Relaxed structures from a DFT study of these cases:
- triethylaluminium adsorbed on a full inhibitor layer of butanethiol (bound by BuSH → C4H9S* + ½ H2; 5.7 per nm²) on bare Ru(0001)
- the reaction [C4H9S]* + AlEt3 → Et* + [C4H9S]AlEt2 (AlEt3 = triethylaluminium) at a full inhibitor layer of butanethiol (bound by BuSH → C4H9S* + ½ H2; 5.7 per nm²) on bare Ru(0001)
- the reaction AlEt3 → AlEt2* + Et* (AlEt3 = triethylaluminium) at a full inhibitor layer of butanethiol (bound by BuSH → C4H9S* + ½ H2; 5.7 per nm²) on bare Ru(0001)
- triethylaluminium adsorbed on a full inhibitor layer of butanethiol (bound by BuSH → C4H9S* + ½ H2; 5.7 per nm²), less one molecule per cell, on bare Ru(0001)
- the reaction AlEt3 → AlEt2* + Et* (AlEt3 = triethylaluminium) at a full inhibitor layer of butanethiol (bound by BuSH → C4H9S* + ½ H2; 5.7 per nm²), less one molecule per cell, on bare Ru(0001)
- the reaction [C4H9S]* + AlEt3 → Et* + [C4H9S]AlEt2 (AlEt3 = triethylaluminium) at a full inhibitor layer of butanethiol (bound by BuSH → C4H9S* + ½ H2; 5.7 per nm²), less one molecule per cell, on bare Ru(0001)

They can include metastable forms and reference structures, such as a clean host or a free molecule. Learned potentials proposed many of the starting structures, and made any amorphous part.

A slab (AlC42H96Ru100S9), relaxed in r2SCAN+rVV10 with the first 50 atoms held:
248
Lattice="13.485 0 0 -6.7425 11.6784 0 0 0 30" pbc="T T F"
Ru 0 1.557 6
Ru 2.697 1.557 6
Ru 5.394 1.557 6
Ru 8.091 1.557 6
Ru 10.788 1.557 6
Ru -1.349 3.893 6
Ru 1.348 3.893 6
Ru 4.045 3.893 6
Ru 6.742 3.893 6
Ru 9.439 3.893 6
Ru -2.697 6.229 6
Ru 0 6.229 6
Ru 2.697 6.229 6
Ru 5.394 6.229 6
Ru 8.091 6.229 6
Ru -4.046 8.564 6
Ru -1.349 8.564 6
Ru 1.348 8.564 6
Ru 4.045 8.564 6
Ru 6.742 8.564 6
Ru -5.394 10.9 6
Ru -2.697 10.9 6
Ru 0 10.9 6
Ru 2.697 10.9 6
Ru 5.394 10.9 6
Ru 1.348 0.779 8.126
Ru 4.045 0.779 8.126
Ru 6.742 0.779 8.126
Ru 9.439 0.779 8.126
Ru 12.136 0.779 8.126
Ru 0 3.114 8.126
Ru 2.697 3.114 8.126
Ru 5.394 3.114 8.126
Ru 8.091 3.114 8.126
Ru 10.788 3.114 8.126
Ru -1.349 5.45 8.126
Ru 1.348 5.45 8.126
Ru 4.045 5.45 8.126
Ru 6.742 5.45 8.126
Ru 9.439 5.45 8.126
Ru -2.697 7.786 8.126
Ru 0 7.786 8.126
Ru 2.697 7.786 8.126
Ru 5.394 7.786 8.126
Ru 8.091 7.786 8.126
Ru -4.046 10.121 8.126
Ru -1.349 10.121 8.126
Ru 1.348 10.121 8.126
Ru 4.045 10.121 8.126
Ru 6.742 10.121 8.126
Ru 2.69 1.569 10.25
Ru 5.387 1.556 10.236
Ru 8.087 1.552 10.239
Ru 10.783 1.56 10.238
Ru -1.358 3.895 10.248
Ru 6.735 3.9 10.244
Ru -2.701 6.235 10.232
Ru -0.008 6.222 10.231
Ru 8.09 6.23 10.243
Ru -4.051 8.57 10.239
Ru -1.347 8.557 10.243
Ru 1.354 8.556 10.248
Ru 4.051 8.564 10.235
Ru -2.708 10.902 10.239
Ru 0.003 10.905 10.245
Ru 2.702 10.899 10.231
Ru 0.01 1.554 10.257
Ru 1.357 3.884 10.25
Ru 4.041 3.894 10.255
Ru 9.444 3.896 10.251
Ru 2.697 6.231 10.259
Ru 5.4 6.241 10.252
Ru 6.736 8.572 10.27
Ru -5.392 10.903 10.265
Ru 5.398 10.9 10.258
Ru 1.353 0.785 12.343
Ru 4.052 0.773 12.291
Ru 6.772 0.775 12.313
Ru 9.434 0.768 12.291
Ru 12.128 0.782 12.313
Ru -0.006 3.137 12.318
Ru 5.398 3.097 12.311
Ru 10.776 3.114 12.319
Ru 8.073 3.151 12.297
Ru -1.339 5.438 12.304
Ru 4.047 5.424 12.315
Ru 9.412 5.433 12.324
Ru 1.333 5.478 12.296
Ru 6.751 5.466 12.281
Ru -2.68 7.746 12.309
Ru 0.007 7.793 12.316
Ru 2.701 7.772 12.324
Ru 8.085 7.774 12.318
Ru -4.02 10.121 12.328
Ru -1.339 10.116 12.301
Ru 1.343 10.132 12.312
Ru 4.044 10.114 12.315
Ru 2.686 3.146 12.354
Ru 5.427 7.771 12.352
Ru 6.748 10.177 12.353
S 5.361 1.5 14.04
S -4.031 8.489 14.018
S 4.021 8.571 14.026
S 0.016 9.318 14.041
S 10.661 1.565 14.063
S -0.167 4.612 14.124
S 3.594 4.296 14.296
S 8.518 4.397 14.264
S -5.866 11.332 14.326
H 6.233 4.65 15.096
H 7.09 6.203 15.09
H 2.064 5.994 15.209
H 8.651 1.369 15.338
H -0.068 1.669 15.271
H -2.2 4.217 15.318
C 7.183 5.14 15.333
H 3.526 1.751 15.506
C -0.028 0.636 15.619
C 9.699 1.235 15.62
C 2.854 5.357 15.614
H 12.434 0.258 15.682
C 4.507 1.294 15.659
C -1.194 4.472 15.652
H 4.367 0.215 15.773
H 9.877 0.172 15.808
C -4.518 8.239 15.775
H 7.894 8.442 15.785
C 3.835 8.871 15.841
H 3.703 5.99 15.897
H -1.642 6.548 15.895
C 0.164 9.102 15.858
H 3.181 9.744 15.912
H 5.736 9.837 15.901
H 9.135 7.174 15.963
H 1.032 8.457 16.008
H -0.779 3.633 16.216
H -0.73 8.554 16.163
H -0.517 11.091 16.161
H 3.312 8.006 16.253
H 1.215 10.921 16.284
C -1.159 5.747 16.468
H 5.756 8.18 16.456
C 5.18 9.109 16.498
H -3.924 10.169 16.477
H 9.832 3.131 16.594
H 1.433 4.058 16.57
H -0.118 6.054 16.618
C 0.269 10.444 16.555
H 5.272 3.009 16.677
H -2.713 8.919 16.733
H 6.305 1.594 16.805
C 5.258 1.921 16.813
C 10.087 2.089 16.803
C 2.394 4.533 16.802
C 7.578 4.922 16.786
C -3.79 9.121 16.765
C 0.698 0.498 16.948
H 1.716 0.894 16.851
H 8.611 5.257 16.936
H 11.168 2.053 16.957
H 3.103 3.717 16.979
H 7.57 3.849 17.012
H -5.934 11.113 17.192
H 6.683 6.729 17.508
H 5.635 5.328 17.63
H -2.92 5.494 17.687
C -1.836 5.571 17.828
C 6.671 5.664 17.758
H 8.292 1.643 17.899
H -0.087 2.276 17.873
H 1.669 6.258 17.875
C 5.048 9.592 17.944
H 4.381 10.463 17.962
H 12.431 0.84 18.145
C -0.023 1.204 18.094
C 4.613 1.558 18.146
C 9.374 1.633 18.073
H 3.545 1.801 18.105
C 2.286 5.373 18.073
C 0.139 10.346 18.073
C -4.326 8.896 18.179
H 8.072 9.043 18.171
H 4.671 0.475 18.284
H 9.633 0.588 18.283
H -1.526 4.615 18.267
H 3.282 5.754 18.328
H -0.836 9.915 18.318
H 6.02 9.96 18.29
H -1.754 7.672 18.357
H 1.244 8.5 18.377
H -4.167 7.849 18.466
H 2.22 9.962 18.503
H 0.139 11.359 18.49
H 3.607 8.085 18.58
C 1.242 9.534 18.73
C -1.51 6.702 18.794
C 4.547 8.528 18.911
H -3.826 10.865 18.912
H 0.709 4.234 19.033
H -0.444 6.709 19.035
H 5.276 7.72 19.005
H 9.456 3.547 19.076
H 5.142 3.358 19.213
C 7.106 5.484 19.208
C -3.692 9.822 19.205
C 5.252 2.276 19.323
C 9.713 2.504 19.272
C 1.716 4.6 19.253
H -2.62 9.636 19.297
C 0.643 0.996 19.446
H 1.683 1.332 19.435
H 6.323 2.058 19.386
H 8.088 5.936 19.379
H 10.783 2.469 19.494
H 2.337 3.731 19.487
H 7.167 4.43 19.48
H -2.064 6.61 19.731
H -6.099 11.616 19.722
H 1.132 9.508 19.816
H 6.37 5.962 19.873
H 4.383 8.943 19.908
H 0.126 1.548 20.234
H 9.177 2.191 20.171
H 1.66 5.217 20.151
H -4.134 9.692 20.193
H 4.795 1.99 20.273
H 6.87 9.004 20.572
H 4.449 4.548 21.038
H 9.814 4.936 21.052
H 8.909 7.766 21.344
C 7.182 9.06 21.619
H 4.704 6.962 21.712
H -5.781 10.013 21.749
H 7.7 3.673 21.756
C 8.039 7.849 22.007
C 9.626 4.628 22.084
C 4.383 4.851 22.086
Al 7.086 6.132 22.111
H 10.183 3.7 22.244
H 6.266 9.115 22.214
H 3.319 4.918 22.329
C 5.131 6.165 22.334
C 8.124 4.481 22.365
H 4.798 4.029 22.676
H 10.078 5.39 22.725
H 8.477 8.015 23.002
H 7.977 4.143 23.401
H 4.946 6.503 23.365

A slab (AlC42H96Ru100S9), relaxed in r2SCAN+rVV10 with the first 50 atoms held:
248
Lattice="13.485 0 0 -6.7425 11.6784 0 0 0 30" pbc="T T F"
Ru 0 1.557 6
Ru 2.697 1.557 6
Ru 5.394 1.557 6
Ru 8.091 1.557 6
Ru 10.788 1.557 6
Ru -1.349 3.893 6
Ru 1.348 3.893 6
Ru 4.045 3.893 6
Ru 6.742 3.893 6
Ru 9.439 3.893 6
Ru -2.697 6.229 6
Ru 0 6.229 6
Ru 2.697 6.229 6
Ru 5.394 6.229 6
Ru 8.091 6.229 6
Ru -4.046 8.564 6
Ru -1.349 8.564 6
Ru 1.348 8.564 6
Ru 4.045 8.564 6
Ru 6.742 8.564 6
Ru -5.394 10.9 6
Ru -2.697 10.9 6
Ru 0 10.9 6
Ru 2.697 10.9 6
Ru 5.394 10.9 6
Ru 1.348 0.779 8.126
Ru 4.045 0.779 8.126
Ru 6.742 0.779 8.126
Ru 9.439 0.779 8.126
Ru 12.136 0.779 8.126
Ru 0 3.114 8.126
Ru 2.697 3.114 8.126
Ru 5.394 3.114 8.126
Ru 8.091 3.114 8.126
Ru 10.788 3.114 8.126
Ru -1.349 5.45 8.126
Ru 1.348 5.45 8.126
Ru 4.045 5.45 8.126
Ru 6.742 5.45 8.126
Ru 9.439 5.45 8.126
Ru -2.697 7.786 8.126
Ru 0 7.786 8.126
Ru 2.697 7.786 8.126
Ru 5.394 7.786 8.126
Ru 8.091 7.786 8.126
Ru -4.046 10.121 8.126
Ru -1.349 10.121 8.126
Ru 1.348 10.121 8.126
Ru 4.045 10.121 8.126
Ru 6.742 10.121 8.126
Ru 5.389 1.557 10.238
Ru 8.091 1.551 10.238
Ru 10.782 1.559 10.238
Ru -1.356 3.893 10.248
Ru 6.732 3.898 10.245
Ru -2.699 6.233 10.235
Ru -0.005 6.223 10.232
Ru 2.697 6.229 10.25
Ru 8.091 6.229 10.242
Ru -4.051 8.569 10.235
Ru -1.348 8.557 10.243
Ru 1.353 8.554 10.246
Ru 4.051 8.565 10.234
Ru -2.71 10.904 10.239
Ru 0.004 10.904 10.242
Ru 2.701 10.901 10.235
Ru 0.01 1.556 10.263
Ru 2.687 1.572 10.254
Ru 1.357 3.888 10.257
Ru 4.038 3.893 10.257
Ru 9.445 3.894 10.25
Ru 5.398 6.24 10.253
Ru 6.737 8.571 10.269
Ru -5.394 10.907 10.264
Ru 5.396 10.902 10.257
Ru 1.353 0.783 12.347
Ru 4.047 0.771 12.292
Ru 6.778 0.767 12.306
Ru 9.431 0.77 12.3
Ru 12.128 0.78 12.316
Ru -0.017 3.135 12.32
Ru 5.396 3.095 12.317
Ru 10.78 3.118 12.317
Ru 8.071 3.151 12.295
Ru -1.33 5.435 12.288
Ru 4.047 5.422 12.311
Ru 9.413 5.437 12.319
Ru 1.302 5.491 12.313
Ru 6.754 5.463 12.281
Ru -2.68 7.747 12.31
Ru -0.001 7.811 12.317
Ru 2.702 7.769 12.321
Ru 5.426 7.77 12.346
Ru 8.083 7.773 12.316
Ru -4.024 10.121 12.325
Ru -1.351 10.113 12.294
Ru 1.348 10.124 12.312
Ru 4.043 10.111 12.313
Ru 6.743 10.176 12.347
Ru 2.686 3.149 12.362
S 5.395 1.458 14.022
S -4.038 8.492 14.012
S 4.016 8.572 14.028
S 10.658 1.575 14.061
S 0.004 9.338 14.06
S 0.012 4.619 14.173
S 3.679 4.276 14.293
S 8.504 4.417 14.251
S -5.886 11.317 14.317
H -1.586 6.245 15.027
H 7.104 6.236 15.098
H -2.157 4.588 15.241
H 6.257 4.678 15.17
H -0.161 1.624 15.282
H 2.163 5.928 15.28
C -1.295 5.246 15.365
C 7.213 5.178 15.359
H 8.733 1.553 15.468
C -0.039 0.598 15.632
H 3.71 1.66 15.647
C 3.044 5.384 15.627
C 4.701 1.201 15.701
C 9.788 1.373 15.69
H 4.58 0.118 15.794
H 12.455 0.153 15.759
H 3.866 6.096 15.763
H 0.996 8.056 15.791
C -4.456 8.285 15.791
C 0.135 8.729 15.788
C 3.655 8.922 15.803
H 3.071 9.845 15.774
H 9.917 0.314 15.937
H 7.962 8.519 15.857
H 9.176 7.22 15.988
H -0.761 8.128 15.955
H 3.019 8.112 16.165
H 5.644 9.671 16.154
H 10.05 3.312 16.543
H -3.823 10.206 16.491
H 1.09 10.512 16.517
H 5.644 2.878 16.634
H -2.571 8.978 16.562
H 1.767 0.969 16.733
C 4.895 9.053 16.661
C -3.64 9.152 16.726
H 6.548 1.376 16.796
C 5.537 1.801 16.81
H 11.402 2.226 16.826
C 10.311 2.278 16.784
H 1.9 3.979 16.776
C 7.681 4.99 16.794
C -0.766 5.264 16.784
H 0.178 5.817 16.815
H 5.343 8.063 16.792
C 0.268 9.846 16.803
H -0.64 10.461 16.789
C 0.779 0.527 16.913
C 2.794 4.602 16.902
H 8.712 5.352 16.889
H 7.716 3.919 17.029
H 3.629 3.912 17.07
H -0.54 4.243 17.111
H -5.779 11.154 17.169
H -1.952 6.936 17.411
H 6.759 6.773 17.543
H -2.716 5.387 17.684
C -1.756 5.911 17.746
H -0.026 2.288 17.846
H 5.782 5.33 17.751
C 6.809 5.712 17.812
H 4.225 10.7 17.854
H 1.875 6.254 17.951
C 4.534 9.662 18.015
C 0.117 1.23 18.094
H 3.836 1.879 18.115
H 8.628 1.918 18.078
C 9.723 1.895 18.14
C 2.646 5.495 18.131
H 12.598 0.816 18.249
C 4.881 1.55 18.163
H 1.393 8.668 18.21
C -3.998 8.858 18.181
C 0.498 9.302 18.209
H 4.846 0.471 18.343
H 3.581 6.05 18.284
H -5.082 8.952 18.305
H 9.986 0.854 18.364
H -3.766 7.811 18.405
H 3.663 9.146 18.433
H -0.334 8.643 18.48
H 6.607 9.987 18.567
C 5.683 9.615 19.01
H -3.561 10.814 18.994
H 1.51 11.038 19.016
H 9.905 3.83 19.101
H -2.201 9.694 19.052
H 5.547 3.336 19.181
H 1.367 4.145 19.236
C 7.346 5.576 19.23
C -1.267 5.927 19.188
C -3.285 9.772 19.165
C 0.646 10.408 19.244
H 1.924 1.528 19.255
C 5.583 2.253 19.314
C 10.198 2.792 19.273
H 8.331 6.043 19.316
H -0.308 6.445 19.273
H -0.235 11.054 19.255
C 0.922 1.113 19.38
H 6.635 1.961 19.374
H 11.287 2.764 19.359
C 2.3 4.697 19.38
H 5.868 8.596 19.364
H 7.455 4.527 19.514
H 3.083 3.967 19.604
H -1.124 4.912 19.565
H 1.034 0.068 19.68
H -1.979 6.429 19.848
H 5.479 10.277 19.863
H 6.69 6.052 19.961
H 0.444 1.643 20.208
H 9.779 2.483 20.234
H 3.506 7.639 20.223
H -3.53 9.524 20.199
H 0.78 10.006 20.249
H 5.117 2.018 20.274
H 2.178 5.338 20.254
H 7.895 8.381 20.72
H 1.869 7.855 20.829
H 3.037 10.081 20.895
C 2.927 7.924 21.107
H 12.3 0.379 21.615
C 3.32 9.312 21.626
H 5.905 7.145 21.777
C 7.843 8.123 21.781
H 3.113 7.152 21.858
H 8.405 7.192 21.906
Al 5.225 9.57 22.044
H -5.518 11.324 22.031
C 6.391 8 22.264
H -5.105 8.902 22.324
H 2.723 9.556 22.515
C 5.823 11.401 22.456
C -6.193 11.613 22.84
H 0.773 0.977 23.086
H 11.92 0.075 23.274
H 6.39 7.738 23.332
H -5.917 11.011 23.709

A slab (AlC38H87Ru100S8), relaxed in r2SCAN+rVV10 with the first 50 atoms held:
234
Lattice="13.485 0 0 -6.7425 11.6784 0 0 0 30" pbc="T T F"
Ru 0 1.557 6
Ru 2.697 1.557 6
Ru 5.394 1.557 6
Ru 8.091 1.557 6
Ru 10.788 1.557 6
Ru -1.349 3.893 6
Ru 1.348 3.893 6
Ru 4.045 3.893 6
Ru 6.742 3.893 6
Ru 9.439 3.893 6
Ru -2.697 6.229 6
Ru 0 6.229 6
Ru 2.697 6.229 6
Ru 5.394 6.229 6
Ru 8.091 6.229 6
Ru -4.046 8.564 6
Ru -1.349 8.564 6
Ru 1.348 8.564 6
Ru 4.045 8.564 6
Ru 6.742 8.564 6
Ru -5.394 10.9 6
Ru -2.697 10.9 6
Ru 0 10.9 6
Ru 2.697 10.9 6
Ru 5.394 10.9 6
Ru 1.348 0.779 8.126
Ru 4.045 0.779 8.126
Ru 6.742 0.779 8.126
Ru 9.439 0.779 8.126
Ru 12.136 0.779 8.126
Ru 0 3.114 8.126
Ru 2.697 3.114 8.126
Ru 5.394 3.114 8.126
Ru 8.091 3.114 8.126
Ru 10.788 3.114 8.126
Ru -1.349 5.45 8.126
Ru 1.348 5.45 8.126
Ru 4.045 5.45 8.126
Ru 6.742 5.45 8.126
Ru 9.439 5.45 8.126
Ru -2.697 7.786 8.126
Ru 0 7.786 8.126
Ru 2.697 7.786 8.126
Ru 5.394 7.786 8.126
Ru 8.091 7.786 8.126
Ru -4.046 10.121 8.126
Ru -1.349 10.121 8.126
Ru 1.348 10.121 8.126
Ru 4.045 10.121 8.126
Ru 6.742 10.121 8.126
Ru 5.387 1.557 10.24
Ru 8.092 1.554 10.245
Ru 10.788 1.557 10.231
Ru -1.359 3.89 10.24
Ru 6.738 3.898 10.246
Ru -2.704 6.238 10.214
Ru -0.004 6.225 10.23
Ru 5.401 6.234 10.243
Ru -4.044 8.573 10.233
Ru 4.053 8.563 10.234
Ru 0.004 10.906 10.249
Ru 2.703 10.905 10.231
Ru 0.009 1.544 10.256
Ru 2.683 1.56 10.26
Ru 1.36 3.886 10.252
Ru 4.043 3.89 10.256
Ru 9.442 3.893 10.254
Ru 2.7 6.231 10.262
Ru 8.096 6.232 10.255
Ru -1.354 8.555 10.25
Ru 1.357 8.559 10.255
Ru 6.743 8.567 10.263
Ru -5.389 10.909 10.253
Ru -2.704 10.9 10.255
Ru 5.394 10.899 10.265
Ru 12.186 0.747 12.346
Ru 1.352 0.77 12.309
Ru 4.02 0.768 12.326
Ru 6.785 0.778 12.316
Ru 9.448 0.761 12.31
Ru 0.011 3.114 12.312
Ru 5.411 3.1 12.318
Ru 10.789 3.102 12.317
Ru 8.083 3.157 12.314
Ru 4.046 5.42 12.32
Ru 9.431 5.423 12.316
Ru -1.353 5.454 12.285
Ru 1.325 5.471 12.305
Ru 6.74 5.464 12.277
Ru -2.702 7.761 12.311
Ru 0.006 7.796 12.325
Ru 2.698 7.769 12.328
Ru 5.429 7.766 12.341
Ru 8.066 7.778 12.326
Ru -1.342 10.115 12.311
Ru 1.333 10.128 12.316
Ru 4.045 10.113 12.312
Ru -4.052 10.157 12.346
Ru 6.755 10.159 12.292
Ru 2.701 3.14 12.365
S 5.376 1.499 14.027
S 10.757 1.535 14.043
S -0.132 4.653 14.037
S -4.003 8.581 14.021
S 4.088 8.575 14.025
S 0.041 9.31 14.07
S 3.598 4.285 14.309
S 8.662 4.378 14.275
H 7.392 6.366 14.885
H 2.296 6.149 15.176
H 5.433 10.761 15.152
H 6.482 4.892 15.263
C 7.469 5.359 15.307
H 8.92 1.437 15.534
H -1.927 4.304 15.508
C 2.624 5.192 15.588
H 6.457 9.434 15.643
C 9.986 1.268 15.707
H 3.81 1.94 15.737
C -0.909 4.645 15.696
H -2.413 8.981 15.709
C 4.807 1.493 15.782
H 1.745 4.582 15.802
H -1.469 6.703 15.755
C -3.495 8.84 15.777
C 4.368 9.024 15.796
H -4.042 10.906 15.758
H 10.15 0.209 15.919
H 1.358 8.6 15.926
C 0.45 9.207 15.869
C 5.543 9.976 15.911
H 1.493 11.061 16.048
H 4.704 0.439 16.051
H 3.434 9.485 16.131
H -0.239 11.201 16.1
H -0.377 3.892 16.286
H -3.703 7.905 16.307
H 4.519 8.087 16.337
H -0.366 8.654 16.336
H 5.751 3.301 16.401
C -0.882 6.003 16.36
H 0.144 6.383 16.378
C -4.166 10.037 16.415
H 10.303 3.206 16.51
H -5.242 9.864 16.491
C 0.596 10.595 16.459
H 6.748 1.873 16.636
H 9.105 5.649 16.65
H 4.394 5.883 16.593
C 5.722 2.254 16.718
C 8.036 5.406 16.717
C 10.519 2.173 16.794
C 3.459 5.368 16.843
H 11.607 2.075 16.874
H 7.396 7.408 17.101
H 3.746 4.385 17.235
H 7.978 4.409 17.173
H 6.456 11.383 17.24
C 5.668 10.623 17.29
H 2.487 7.149 17.522
H 4.744 11.169 17.508
C 7.352 6.435 17.605
H 6.287 6.194 17.697
H -2.513 10.507 17.704
H 2.508 0.72 17.804
H -2.47 5.596 17.755
C -1.421 5.91 17.786
C -3.592 10.329 17.798
C 2.702 6.148 17.912
H 8.787 1.832 18.023
C 0.621 10.628 17.989
C 9.873 1.899 18.148
H 1.728 5.675 18.083
H -1.841 8.017 18.097
C 5.242 2.164 18.165
H 4.184 2.446 18.211
H -0.883 5.111 18.309
H 6.917 9.155 18.28
H 2.757 10.352 18.271
H 0.612 11.676 18.306
H 0.286 2.951 18.427
H 1.826 8.861 18.387
H -3.7 9.445 18.437
C 5.957 9.653 18.427
H -0.307 10.188 18.372
H 10.197 0.929 18.539
H 5.285 1.122 18.499
H 5.19 8.877 18.498
C -4.256 11.526 18.462
C -1.291 7.203 18.576
C 1.814 9.926 18.623
H -0.244 7.511 18.652
H -5.302 11.314 18.695
H 5.963 4.101 18.807
H 1.87 3.532 18.926
H 9.731 3.949 18.857
H 9.045 6.798 18.913
C 7.986 6.528 18.986
H 7.101 2.787 19.103
C 6.04 3.053 19.108
H 4.44 6.704 19.09
C 10.188 3.001 19.15
H 11.274 3.194 19.164
C 3.456 6.248 19.23
C 0.967 3.025 19.283
H 2.986 0.12 19.394
H 5.995 10.169 19.389
H 1.252 2.002 19.536
H 7.925 5.57 19.51
H -1.681 7.091 19.59
H 7.494 7.277 19.61
H 3.614 5.255 19.663
H 1.796 10.022 19.711
H 12.291 0.719 19.79
H 2.911 6.847 19.962
H 5.682 2.974 20.136
H 9.829 2.759 20.154
H 0.065 4.769 20.233
C 0.311 3.728 20.477
H 10.02 0.477 20.95
C 12.177 0.834 20.878
H 10.255 5.218 21.134
H 4.226 10.682 21.071
Al -1.236 2.767 21.23
H 13.088 0.373 21.286
H 1.044 3.811 21.294
C 10.945 0.06 21.359
H -1.801 5.737 22.01
C -2.721 5.153 22.1
H 10.849 0.096 22.447
C 11.061 3.697 22.49
H 10.122 3.143 22.617
H 10.128 5.664 22.83
H -1.955 3.679 23.484
